Simulation summary

- 1T-CrS₂, +0.8% (0001) biaxial strain: rev-vdW-DF2 lattice strain Δd/d0 of the (0001) planes -0.694 %
- Ba1 O2 S1 Sn1 [#123]: LDA mean atomic volume 17.5 A^3/atom
- O6 Pb2 Sn1 Zr1 [#123]: HSE06@PBE theoretical direct gap Eg,dir 3.567 eV
- ordered Cd₀.₅Hg₀.₅Te [#156], P3m1 ordering, 12% unlike pairs: PET-MAD-S 1.6 (machine-learned potential) ΔEf -0.40 eV/atom
- Cu2TaNbO6 [R-3]: MACE-MPA-0 (machine-learned potential) compression modulus 199 GPa
- ordered Ta₀.₅Nb₀.₅C [#227]: PBE ΔEf -0.65 eV/atom
- normal spinel NiAl₂O₄, uniaxial [110] strain of -0.75%: PBEsol (remark: doubtful) DOS within ~0.4 eV of EF 0.413 states/eV per atom, spin polarization near EF -99.87 %
- Al2 Cu1 [#164], +3% (112̄0) biaxial strain: PET-OMat-S (machine-learned potential) (remark: without LO-TO splitting) ω_max(Γ) 314 cm⁻¹